Within PBE0-D3(BJ)/SMD//B3LYP-D4 with no outer waters, the aqueous complexation reaction [Ni(H₂O)₆]2+ + C₂H₃N = [Ni(C₂H₃N)(H₂O)₅]2+ + H₂O (ligand, in any protonation state: acetonitrile) (remark: the same calculation in ωB97M-V/SMD missed its lab check; the method's mean absolute error on like measurements is 8.8 log units) is found to have a log K for binding at 25 °C of 0.8.
BiF(H₂O)₇²⁺ + F⁻ = BiF₂(H₂O)₅⁺ + 2 H₂O (aqueous) was studied in PBE0-D3(BJ)/SMD//B3LYP-D4 with 12 explicit outer waters (remark: the same calculation in ωB97M-V/SMD missed its lab check; the method's mean absolute error on like measurements is 2.2 log units), where its log K for binding at 25 °C equals 5.5.
the displacement of 3 H₂O from [Cd(H₂O)₇]²⁺(aq) by C₂O₄²⁻(aq) to form [Cd(C₂O₄)(H₂O)₄](aq) (ligand, in any protonation state: oxalate) was studied in r2SCAN-D4/SMD//B3LYP-D4 with no outer waters (remark: the same calculation in ωB97M-V/SMD missed its lab check; the method's mean absolute error on like measurements is 8.8 log units), where its log K for binding at 25 °C equals 11.6.
Within LC-ωPBE-D3(BJ)/SMD//B3LYP-D4 with no outer waters, the binding of the C₂H₂N₃⁻ anion to [Hg(H₂O)₆]²⁺ yielding [Hg(C₂H₃N₃)(OH)(H₂O)]⁺ + 4 H₂O in water (ligand, in any protonation state: 1,2,4-triazole) (remark: the same calculation in ωB97M-V/SMD missed its lab check; the method's mean absolute error on like measurements is 8.8 log units) is found to have a log K for binding at 25 °C of 27.2.
the aqueous complexation reaction [Zn(H₂O)₆]2+ + C₃H₄N₂ = [Zn(C₃H₄N₂)(H₂O)₅]2+ + H₂O (ligand, in any protonation state: pyrazole) was studied in ωB97M-V/SMD//B3LYP-D4 with 12 explicit outer waters (remark: this method missed its lab check; the method's mean absolute error on like measurements is 1.8 log units), where its log K for binding at 25 °C equals 3.7 and its standard Gibbs energy of reaction (ΔrG°) at 25 °C equals -20.9 kJ/mol.
Within PBE0-D3(BJ)/SMD//B3LYP-D4 with no outer waters, the aqueous equilibrium [In(H2O)6]³⁺ + C7H3NO4²⁻ ⇌ [In(C7H3NO4)(H2O)4]⁺ + 2 H2O (ligand, in any protonation state: dipicolinate) (remark: the same calculation in ωB97M-V/SMD missed its lab check; the method's mean absolute error on like measurements is 8.8 log units) is found to have a log K for binding at 25 °C of 28.3.
the ligand-exchange equilibrium [Ru(H₂O)₆]³⁺ + S₂O₃²⁻ ⇄ [Ru(S₂O₃)(H₂O)₅]⁺ + H₂O in aqueous medium (ligand, in any protonation state: thiosulfate) was studied in ωB97M-V/SMD//B3LYP-D4 with 12 explicit outer waters (remark: this method missed its lab check; the method's mean absolute error on like measurements is 1.8 log units), where its log K for binding at 25 °C equals 10.5 and its standard Gibbs energy of reaction (ΔrG°) at 25 °C equals -60.2 kJ/mol.
Within PBE0-D3(BJ)/SMD//B3LYP-D4 with 12 explicit outer waters, the aqueous equilibrium [Ga(H2O)6]³⁺ + F⁻ ⇌ [GaF(H2O)5]²⁺ + H2O (remark: the same calculation in ωB97M-V/SMD missed its lab check; the method's mean absolute error on like measurements is 2.2 log units) is found to have a log K for binding at 25 °C of 6.6.
Within ωB97M-V/C-PCM//B3LYP-D4 with no outer waters, the reaction of [In(H₂O)₆]³⁺ with HO₂⁻ in water to give [In(HO₂)(H₂O)₅]²⁺ and H₂O (ligand, in any protonation state: peroxide) (remark: the same calculation in ωB97M-V/SMD missed its lab check) is found to have a log K for binding at 25 °C of 28.3.
Within ωB97M-V/SMD//B3LYP-D4 with 12 explicit outer waters, the aqueous equilibrium [Co(H2O)6]²⁺ + C2H8N2 ⇌ [Co(C2H8N2)(H2O)4]²⁺ + 2 H2O (ligand, in any protonation state: ethylenediamine) (remark: this method missed its lab check; the method's mean absolute error on like measurements is 1.8 log units; a structure keeps a stray imaginary mode) is found to have a log K for binding at 25 °C of 9.9 and a standard Gibbs energy of reaction (ΔrG°) at 25 °C of -56.7 kJ/mol.
Within LC-ωPBE-D3(BJ)/SMD//B3LYP-D4 with no outer waters, the binding of the C₅H₇O₂⁻ anion to [Ru(H₂O)₆]²⁺ yielding [Ru(C₅H₇O₂)(H₂O)₄]⁺ + 2 H₂O in water (ligand, in any protonation state: acetylacetonate) (remark: the same calculation in ωB97M-V/SMD missed its lab check; the method's mean absolute error on like measurements is 8.8 log units; a structure keeps a stray imaginary mode) is found to have a log K for binding at 25 °C of 19.4.
Within ωB97M-V/C-PCM//B3LYP-D4 with no outer waters, the aqueous equilibrium [Ni(H2O)6]²⁺ + I⁻ ⇌ [NiI(H2O)5]⁺ + H2O (remark: the same calculation in ωB97M-V/SMD missed its lab check) is found to have a log K for binding at 25 °C of 4.0.
the aqueous equilibrium [Cu(H2O)6]²⁺ + CHO2⁻ ⇌ [Cu(CHO2)(H2O)5]⁺ + H2O (ligand, in any protonation state: formate) was studied in PBE0-D3(BJ)/SMD//B3LYP-D4 with 12 explicit outer waters (remark: the same calculation in ωB97M-V/SMD missed its lab check; the method's mean absolute error on like measurements is 2.2 log units), where its log K for binding at 25 °C equals 3.5.
Within r2SCAN-D4/SMD//B3LYP-D4 with 12 explicit outer waters, CeF₄(H₂O)₄(aq) + F⁻ = CeF₅(H₂O)₂⁻ + 2 H₂O (remark: the same calculation in ωB97M-V/SMD missed its lab check; the method's mean absolute error on like measurements is 1.9 log units) is found to have a log K for binding at 25 °C of 2.2.
the displacement of 2 H₂O from [Sn(H₂O)₅]²⁺(aq) by SO₄²⁻(aq) to form [Sn(SO₄)(H₂O)₃](aq) (ligand, in any protonation state: sulfate) was studied in ωB97M-V/SMD//B3LYP-D4 with 12 explicit outer waters (remark: this method missed its lab check; the method's mean absolute error on like measurements is 1.8 log units), where its log K for binding at 25 °C equals 1.4 and its standard Gibbs energy of reaction (ΔrG°) at 25 °C equals -8.0 kJ/mol.
Within PBE0-D3(BJ)/SMD//B3LYP-D4 with 12 explicit outer waters, the aqueous complexation reaction [Co(H₂O)₆]2+ + C₃H₃NS = [Co(C₃H₃NS)(H₂O)₅]2+ + H₂O (ligand, in any protonation state: thiazole) (remark: the same calculation in ωB97M-V/SMD missed its lab check; the method's mean absolute error on like measurements is 2.2 log units) is found to have a log K for binding at 25 °C of 5.0.
Within PBE0-D3(BJ)/SMD//B3LYP-D4 with 12 explicit outer waters, the aqueous equilibrium [In(H2O)6]³⁺ + CH2N5⁻ ⇌ [In(CH3N5)(OH)(H2O)4]²⁺ + H2O (ligand, in any protonation state: 5-aminotetrazolate) (remark: the same calculation in ωB97M-V/SMD missed its lab check; the method's mean absolute error on like measurements is 2.2 log units) is found to have a log K for binding at 25 °C of 5.7.
the solution-phase equilibrium NO₃⁻ + [Co(H₂O)₆]²⁺ ⇌ [Co(NO₃)(H₂O)₅]⁺ + H₂O (solvent: water) (ligand, in any protonation state: nitrate) was studied in ωB97M-V/SMD//B3LYP-D4 with no outer waters (remark: this method missed its lab check; the method's mean absolute error on like measurements is 8.1 log units), where its log K for binding at 25 °C equals 1.9 and its standard Gibbs energy of reaction (ΔrG°) at 25 °C equals -11.0 kJ/mol.
Within ωB97M-V/SMD//B3LYP-D4 with no outer waters, the displacement of 3 H₂O from [Hg(H₂O)₆]²⁺(aq) by C₂O₄²⁻(aq) to form [Hg(C₂O₄)(H₂O)₃](aq) (ligand, in any protonation state: oxalate) (remark: this method missed its lab check; the method's mean absolute error on like measurements is 8.1 log units) is found to have a log K for binding at 25 °C of 14.6 and a standard Gibbs energy of reaction (ΔrG°) at 25 °C of -83.3 kJ/mol.
the binding of the NO₂⁻ anion to [Zn(H₂O)₆]²⁺ yielding [Zn(NO₂)(H₂O)₄]⁺ + 2 H₂O in water (ligand, in any protonation state: nitrite) was studied in ωB97M-V/C-PCM//B3LYP-D4 with no outer waters (remark: the same calculation in ωB97M-V/SMD missed its lab check), where its log K for binding at 25 °C equals 6.3.
Within PBE0-D3(BJ)/SMD//B3LYP-D4 with no outer waters, the aqueous equilibrium [Zn(H2O)6]²⁺ + NO3⁻ ⇌ [Zn(NO3)(H2O)5]⁺ + H2O (ligand, in any protonation state: nitrate) (remark: the same calculation in ωB97M-V/SMD missed its lab check; the method's mean absolute error on like measurements is 8.8 log units) is found to have a log K for binding at 25 °C of 0.3.
Within ωB97M-V/SMD//B3LYP-D4 with no outer waters, the aqueous equilibrium [ZnCl(H2O)5]⁺ + Cl⁻ ⇌ [ZnCl2(H2O)2] + 3 H2O (remark: this method missed its lab check; the method's mean absolute error on like measurements is 8.1 log units) is found to have a log K for binding at 25 °C of 10.2 and a standard Gibbs energy of reaction (ΔrG°) at 25 °C of -58.5 kJ/mol.
the reaction [Pb(H₂O)₆]²⁺ + C₆H₅N₃ ⇌ [Pb(C₆H₅N₃)(H₂O)₄]²⁺ + 2 H₂O in aqueous solution (ligand, in any protonation state: benzotriazole) was studied in PBE0-D3(BJ)/SMD//B3LYP-D4 with no outer waters (remark: the same calculation in ωB97M-V/SMD missed its lab check; the method's mean absolute error on like measurements is 8.8 log units), where its log K for binding at 25 °C equals -0.3.
the aqueous equilibrium [Al(C2O4)2(H2O)2]⁻ + C2O4²⁻ ⇌ [Al(C2O4)3]³⁻ + 2 H2O (ligand, in any protonation state: oxalate) was studied in r2SCAN-D4/SMD//B3LYP-D4 with no outer waters (remark: the same calculation in ωB97M-V/SMD missed its lab check; the method's mean absolute error on like measurements is 8.8 log units), where its log K for binding at 25 °C equals 14.9.
Within PBE0-D3(BJ)/SMD//B3LYP-D4 with 12 explicit outer waters, the displacement of H₂O from [Ir(NH₃)₂(H₂O)₄]³⁺ by NH₃ to form [Ir(NH₃)₃(H₂O)₃]³⁺ in aqueous solution (remark: the same calculation in ωB97M-V/SMD missed its lab check; the method's mean absolute error on like measurements is 2.2 log units) is found to have a log K for binding at 25 °C of 11.8.
Within ωB97M-V/SMD//B3LYP-D4 with no outer waters, the formation of [Bi(NH₃)₅(H₂O)₂]³⁺ from [Bi(NH₃)₄(H₂O)₄]³⁺ and NH₃ in aqueous solution with release of 2 H₂O (remark: this method missed its lab check; the method's mean absolute error on like measurements is 8.1 log units) is found to have a log K for binding at 25 °C of 2.1 and a standard Gibbs energy of reaction (ΔrG°) at 25 °C of -11.9 kJ/mol.
Within ωB97M-V/SMD//B3LYP-D4 with no outer waters, the reaction of [In(H₂O)₆]³⁺ with C₃H₆NO₂⁻ in water to give [In(C₃H₇NO₂)(OH)(H₂O)₄]²⁺ and H₂O (ligand, in any protonation state: β-alaninate) (remark: this method missed its lab check; the method's mean absolute error on like measurements is 8.1 log units) is found to have a log K for binding at 25 °C of 19.2 and a standard Gibbs energy of reaction (ΔrG°) at 25 °C of -109.7 kJ/mol.
the aqueous equilibrium [Zn(C3H4N2)(H2O)5]²⁺ + C3H4N2 ⇌ [Zn(C3H4N2)2(H2O)4]²⁺ + H2O (ligand, in any protonation state: imidazole) was studied in ωB97M-V/SMD//B3LYP-D4 with 12 explicit outer waters (remark: this method missed its lab check; the method's mean absolute error on like measurements is 1.8 log units), where its log K for binding at 25 °C equals 3.9 and its standard Gibbs energy of reaction (ΔrG°) at 25 °C equals -22.3 kJ/mol.
Within PBE0-D3(BJ)/SMD//B3LYP-D4 with 12 explicit outer waters, the binding of the C₅H₇O₂⁻ anion to [Pd(H₂O)₄]²⁺ yielding [Pd(C₅H₇O₂)(H₂O)₂]⁺ + 2 H₂O in water (ligand, in any protonation state: acetylacetonate) (remark: the same calculation in ωB97M-V/SMD missed its lab check; the method's mean absolute error on like measurements is 2.2 log units; a structure keeps a stray imaginary mode) is found to have a log K for binding at 25 °C of 17.0.
the aqueous equilibrium [Au(H2O)4]³⁺ + C2H3O2⁻ ⇌ [Au(C2H4O2)(OH)(H2O)2]²⁺ + H2O (ligand, in any protonation state: acetate) was studied in DLPNO-CCSD(T)/CBS//B3LYP-D4 plus ωB97M-V/SMD solvation with no outer waters (remark: the same calculation in ωB97M-V/SMD missed its lab check; the method's mean absolute error on like measurements is 9.5 log units), where its log K for binding at 25 °C equals 29.6.
Within r2SCAN-D4/SMD//B3LYP-D4 with no outer waters, the aqueous equilibrium [CrF4(H2O)2]⁻ + F⁻ ⇌ [CrF5(H2O)]²⁻ + H2O (remark: the same calculation in ωB97M-V/SMD missed its lab check; the method's mean absolute error on like measurements is 8.8 log units) is found to have a log K for binding at 25 °C of 10.5.
the solution-phase equilibrium C₄H₄NO₂⁻ + [Co(H₂O)₆]²⁺ ⇌ [Co(C₄H₄NO₂)(H₂O)₅]⁺ + H₂O (solvent: water) (ligand, in any protonation state: succinimidate) was studied in PBE0-D3(BJ)/SMD//B3LYP-D4 with 12 explicit outer waters (remark: the same calculation in ωB97M-V/SMD missed its lab check; the method's mean absolute error on like measurements is 2.2 log units; a structure keeps a stray imaginary mode), where its log K for binding at 25 °C equals 9.1.